A (102) slab of barium platinum telluride Ba6Pt5Te16 (#12) was studied in r²SCAN (remark: may be polar), where its surface energy equals 0.35 J/m2. Within r²SCAN, the barium sulfide Ba2S (#164) is found to have a shear modulus of 6 GPa and a Young's modulus of 17 GPa. the Hf-Co-Au-Zn compound HfCoAuZn (#119) was studied in r²SCAN, where its density equals 13.16 g/cm³, its energy above competing phases equals 37 meV/atom, its cohesive energy equals 4.32 eV/atom and its states at Fermi level equals 0.31 per eV per atom. Within r²SCAN, Sn9As6OS2 (P31m) is found to have a volume of 23.8 Å³/atom. A neutral vacant O site (Va_O) in lithium indium vanadium oxide Li3InV2O8 (#1) (O-rich regime) was studied in r²SCAN, where its formation energy equals 3.41 eV. the cesium cadmium sulfide Cs2Cd3S4 (#72) was studied in r2SCAN+rVV10, where its calculated band gap equals 2.52 eV. Interstitial Cu in Cd8Te7Se (F-43m) was studied in r2SCAN+rVV10 (remark: in a cell of 16 atoms, may include the filling of a band), where its binding energy of one added Cu atom equals -1.95 eV. the Co-Ir compound Co3Ir7 (#12) was studied in r²SCAN, where its volume equals 13.4 Å³/atom.